{"formula": "pristine (001) facet of m-HfO₂", "case": "surface O atom (bonded to 2 Hf; level with the adsorbate-free surface's top heavy atom) beside reacted Ta(NMe2)5 (split into C8H24N4Ta (on Hf and O) and C2H6N (on Hf)), surface coverage 0.95 nm⁻²", "xc": "r2SCAN+rVV10", "remark": "the surface is metastable, as it has a lower form; includes a rearrangement of the slab; other products may be lower", "shortest O-Hf bond distance [Å]": 1.95, "maximum bond distance r_max(O–Hf) [Å]": 1.99}
{"formula": "ZnS", "sg": "P63mc", "case": "wurtzite structure, in shear on (0001) along [1-100], other stresses relaxed", "xc": "r²SCAN", "remark": "on a coarse k-mesh that may miss the band edges", "Eg at the highest stress reached with r2SCAN [eV]": 2.08}
{"formula": "the gas-phase dissociative electron attachment e⁻ + Co(CF3)(CO)4 → Co(CO)4⁻ + CF3", "xc": "B2GP-PLYP-D3(BJ)//ωB97X-D3(BJ)", "remark": "not checked against measurements; the double hybrid and the other functionals disagree", "minimum energy thermochemically required for the reaction at 0 K [eV]": -3.31}
{"formula": "pristine α-Al₂O₃(11̄02)", "case": "ordered monolayer of the thiol C18H38S (R-SH → RS* + H*, R = octadecyl, H* on a surface anion)", "xc": "r2SCAN+rVV10 on rev-vdW-DF2 geometries", "remark": "this kind of calculation missed its lab check", "molecular surface concentration (2.74 or 4.11, whichever has the lower energy per molecule) [molecules/nm²]": 4.11}
{"formula": "Si", "case": "Be at an interstitial site, charge +1, spin 1/2, about D3d symmetry, nucleus: Si with 4 Si at 2.35 to 2.36 Å, 5.25 Å from the atom with the most spin, mean of 6 alike", "xc": "HSE06", "remark": "the isotropic part lacks core polarization", "smallest-magnitude principal value of the ²⁹Si hyperfine tensor [MHz]": -8.53, "²⁹Si hyperfine parameter A2 (principal values ordered by magnitude) [MHz]": -8.89, "silicon-29 hyperfine interaction along the principal axis of strongest coupling [MHz]": -9.64}
{"formula": "Mo_4 cluster on a 1T-SnS₂ monolayer", "case": "best structure from the search, no reaction with the substrate", "xc": "PBEsol", "remark": "the same calculation in r2SCAN+rVV10 missed its lab check; rests on an intact structure that is metastable against reacting with the surface; a cluster reacted with the surface in this method; the flat form isn't level", "energy gain per atom on clustering of isolated adatoms (positive if clustering is favorable) [eV]": -0.45}
{"formula": "formation of 2 NH₂* from N₂H₄* on Ru(0001) at a precoverage of 2.9 CH₂CHCH₂ nm⁻²", "case": "1.02 nm² of surface per periodic cell", "xc": "harmonic transition-state theory on RPBE//rev-vdW-DF2", "log10 k_fwd (s⁻¹) at 200 °C": 8.3, "log10 k_fwd (s⁻¹) at 300 °C": 9.1, "log10 k_fwd (s⁻¹) at 400 °C": 9.7, "300 °C reverse rate constant per site at unit coverages, log10(k/s⁻¹)": -6.7}
{"formula": "interstitial O near the interface of Al2O3 on Ga-terminated GaAs(001)", "case": "0.7 Å into the GaAs from interface 2, the lower cation-terminated (001) face of GaAs against Al2O3, bonded to 4 Al at charge 0, bonded to 2 Al at charge -2, Fermi level at the VBM of GaAs, against O2 molecules", "xc": "HISS", "remark": "one site in one model; its depth differs with its charge; not checked against measurements", "formation energy of the -2 charge state [eV]": 0.13}
{"formula": "luzonite Ga₀.₇₅Al₀.₂₅As", "case": "Pb on the Ga site, chemically ordered alloy", "xc": "HSE06", "remark": "this method missed its lab check on levels", "emission linewidth at 300 K for hole capture by the 0 charge state [eV]": 0.24}
{"formula": "I/CoSi₂(111) (Si-Co-Si trilayer termination) at 3.6 I nm⁻², from the clean surface", "case": "removal of one surface atom as CoI(g), simulation cell with a 1.10 nm² cross-section parallel to the surface", "xc": "rev-vdW-DF2//r2SCAN+rVV10", "remark": "not checked against measurements; an upper bound", "energy cost of removal at the easiest site found, with any ligands abstracted from the surface [eV]": 6.38}
{"formula": "MgZnO₂ (Pmc21) with 6.25% of the Zn sites occupied by Nb (1.3×10²¹ cm⁻³)", "case": "ordered-alloy model without spin-orbit coupling, periodic arrangement of neutral dopant atoms, undoped bulk r2SCAN cell dimensions", "xc": "HSE06 on r2SCAN geometries", "remark": "not checked against measurements", "calculated average energy of the spin-majority Nb d gap state, referenced to the valence-band maximum [eV]": 3.29, "calculated onset of the majority-spin Nb d-derived gap states above the VBM [eV]": 3.28, "calculated top of the majority-spin Nb d level in the gap above the valence band edge [eV]": 3.31, "occupancy of the majority-spin Nb d-like gap state [%]": 100, "Nb weight of the majority-spin Nb d level in the band gap [%]": 81}
{"formula": "cubic BN (F-43m) with Ge on 6.25% of the N sites (5.3×10²¹ cm⁻³)", "case": "periodic array of neutral dopants, at the undoped r2SCAN lattice, site symmetry -43m, no spin-orbit coupling", "xc": "TASK on r2SCAN geometries", "remark": "not checked against measurements; another form is close in energy, and other methods may prefer it; its carriers are neither clearly free nor bound", "mag. moment/dopant [μB]": 0.96, "on-site magnetic moment of germanium [μB]": 0.30, "moment carried by the atoms neighbouring germanium [μB]": 0.24}
{"formula": "amorphous Ga-Zn oxide (Ga:Zn = 5:1)", "case": "Ga atom (with a share of the trapped electrons; neighbours O at 1.83, 1.88 and 1.93 Å; nearest metal Ga at 2.45 Å; 1.48 Å from the defect) at an O vacancy with one H 2.1 Å away (charge -1; as H on metal; the missing O was bonded to 3 Ga; the metals nearest to the vacant site are Ga at 1.5 Å, Ga at 1.6 Å, Ga at 2.1 Å, Ga at 3.2 Å and Zn at 3.3 Å)", "xc": "r²SCAN", "remark": "not checked against measurements; a learned potential made the glass; metals trap two of the electrons; without the cell's charged background, about 0.2 eV higher per unit of positive charge; with the core hole its sign may differ", "initial-state chemical shift of the Ga 1s binding energy from its mean in the defect-free film [eV]": -0.14, "initial-state Ga 1s core-level shift (CLS) from the same atom's binding energy in the pristine structure [eV]": -0.23}
{"formula": "reaction Ni(tmeda)Cl2* → Ni(tmeda)Cl* + Cl* on Al/Ni-terminated NiAl(110) precovered with 3.0 CH3CH(CH2)CH3 per nm²", "case": "1.64 nm² cell, tmeda: tetramethylethylenediamine", "xc": "harmonic transition-state theory on r2SCAN+rVV10//rev-vdW-DF2", "remark": "the same calculation in rev-vdW-DF2 missed its lab check on clean surfaces' barriers; the barrier may be far too high, as the path may not begin at the reactant's lowest pose; any barrier to entering the layer is left out; may be too fast, as any rise to the separated fragments isn't counted; may be bound too weakly, as this method favours another spin", "log10 of the reactive sticking coefficient at 300 °C, neglecting site blocking by the layer": 0.0}
{"formula": "amorphous Al3O3N", "case": "reaction Al-N + H2 → Al-H + H-N of one molecule with one Al-N bond, at one 1.92 Å bond picked for a low transition state, with the attacked Al bonded to 1 O and 3 N, and the leaving N to 4 Al at angles of 101°, 106° and 133° to the bond", "xc": "rev-vdW-DF2 on r2SCAN+rVV10 geometries", "remark": "the same calculation in r2SCAN+rVV10 missed its lab check on reaction energies; a learned potential made the glass; other bonds change too; the search is unsure in glasses with a metal", "energy of the product minus that of the free molecule plus the empty glass [eV]": 0.60}
{"formula": "amorphous In-Ga oxide (In:Ga = 2:1)", "case": "O atom (bonded to 2 In and 1 Ga; 3.47 Å from the defect) at interstitial H (charge -1; as a hydroxyl; nearest metals In at 2.1 Å, In at 2.4 Å, In at 2.4 Å, In at 2.7 Å and In at 2.8 Å)", "xc": "r²SCAN", "remark": "such values missed their lab check; a learned potential made the glass; the structure isn't a minimum in HSE06; it may ionize in a larger cell; metals trap two of the electrons, and in HSE06 such forms are almost never as stable as charge +1", "nuclear quadrupole coupling constant C_Q of ¹⁷O [MHz]": 4.81, "asymmetry ηQ of the quadrupole coupling tensor": 0.27}
{"formula": "MgZnO₂ (Pmc21) with 6.25% of the Mg sites occupied by Sb (1.3×10²¹ cm⁻³)", "case": "ordered (non-random) alloy, ordered array of neutral dopants, undoped-host r2SCAN cell, site point group Cs, SOC off", "xc": "HSE06 on r2SCAN geometries", "remark": "not checked against measurements; another form is close in energy, and other methods may prefer it", "penetration of the Fermi level into the rigid conduction band of the undoped host filled with as many electrons [eV]": 1.103, "density of states at the Fermi energy for a rigid-band model of the pristine host with equal electron density [per eV per cm³]": 2.2e+21}
{"formula": "2H-MoS₂", "sg": "P6₃/mmc, hexagonal", "case": "Re on the Mo site", "xc": "DD-RSH-CAM", "remark": "spin-orbit coupling matters here, and is left out; less sure for a partly filled d or f shell", "trap depth Ec − Et (0/+) [eV]": 0.46}
{"formula": "H diffusion along the coincidence interface of Rh(111) with TiN(001)", "case": "16:11 coincidence cell, rotation angle 4.3°, TiN strained by 2.4% and -0.8%", "xc": "PBEsol", "remark": "the same calculation in r2SCAN missed its lab check; an idealized interface", "H interstitial migration barrier along [1̄01] [eV]": 0.36, "H interstitial migration barrier along [12̄1] [eV]": 0.36}
{"formula": "baddeleyite (ZrO₂)", "case": "C at an interstitial site, total magnetic moment 0 μB for q = 0 and 1 μB for q = -1, metastable configuration at q = 0", "xc": "r²SCAN", "remark": "one charge is never the lowest (negative U); the host also self-traps holes; such energies were too low in their lab check", "vertical PL energy, valence band hole captured by the defect at q = -1 [eV]": 1.52}
{"formula": "a-InZnO (In:Zn = 1:2)", "case": "O atom (bonded to 2 In and 2 Zn; 2.87 Å from the defect) (the higher in coupling of 2 such) at an O vacancy holding one H (charge -1; as H on metal; the missing O was bonded to 2 In and 2 Zn; nearest metals Zn at 1.9 Å, In at 2.1 Å, Zn at 2.4 Å, In at 2.5 Å and Zn at 2.9 Å)", "xc": "LAK on r2SCAN geometries", "remark": "such values missed their lab check; a learned potential made the glass; it may ionize in a larger cell; metals trap two of the electrons, and in HSE06 such forms are almost never as stable as charge +1; includes a lasting rearrangement of the glass", "nuclear quadrupole coupling constant C_Q of ¹⁷O [MHz]": 2.87}
{"formula": "reaction of the SiCN model cluster Si(CH₂SiH₃)(OH)₂-NHSiH₃ with two molecules of HF in water that breaks the Si–N bond", "case": "with 3 extra water molecules treated explicitly, 1 mol L⁻¹ preassembled etchant, via an associative pathway", "xc": "ωB97M-V/SMD//B3LYP-D4", "remark": "this method missed its lab check", "relative electronic energy of the pre-reactive complex (separated reactants set to zero) [kJ mol⁻¹]": -47.1, "electronic energy of the first transition state (Si-F bond formation) relative to the separated reactants [kJ mol⁻¹]": -26.5, "electronic energy of INT (adduct) relative to infinitely separated reactants [kJ mol⁻¹]": -83.1, "ΔE(TS2, Si–N cleavage) relative to separated reactants [kJ mol⁻¹]": -75.3, "electronic energy of the post-reactive complex measured from the reactants at infinite separation [kJ mol⁻¹]": -118.9}
{"formula": "zinc-blende GaP", "sg": "F-43m", "case": "Sn on P's site, charge 0, spin 1/2, about C1 symmetry, nucleus: Ga with 3 P at 2.35 to 2.36 Å and 1 Sn at 2.52 Å, 2.52 Å from the atom with the most spin", "xc": "r2SCAN on HSE06 geometries", "remark": "the isotropic part lacks core polarization; in a test radical the isotropic part was over 25% off the all-electron value", "isotropic hf interaction constant a of ⁶⁹Ga [MHz]": -38.5, "anisotropic part (A∥ − a_iso)/2 of the ⁶⁹Ga hyperfine interaction [MHz]": -0.83}
{"formula": "3C-SiC", "sg": "F4̄3m, cubic", "case": "Ni on the Si site, 3C polytype, charge 0, spin 1, about Cs symmetry, nucleus: Ni with 4 C at 1.95 to 1.96 Å, part of the defect and with the most spin", "xc": "r2SCAN on HSE06 geometries", "remark": "transition-metal guests' couplings missed their lab check; the orbital term is left out, and may be large", "⁶¹Ni anisotropic hyperfine interaction constant b (A∥ = a + 2b) [MHz]": 22.6}